Calculated properties

Formula  Symmetry  System  Theory  Result
(100)-oriented MoNb4 surface  I4/m, #87  slab thickness = 10.9 Å  GGA-PBEsol  electronic DOS in a window of about ±0.2 eV centered on the Fermi energy 1.082 states/eV per atom
(110)-oriented Ru4VSc3 surface  P4/mmm, #123  slab thickness = 4.4 Å  r2SCAN meta-GGA  γ_surf 2.10 J m⁻²
(110)-oriented ZnAgMn surface  P4/nmm, #129  slab thickness = 7.9 Å  r2SCAN+rVV10  γ_surf 1.92 J m⁻²
(001)-oriented VIn2O5 surface  Cmcm, #63  slab thickness = 15.4 Å  HSE06 hybrid DFT  largest atomic spin magnetic moment 0.858 μB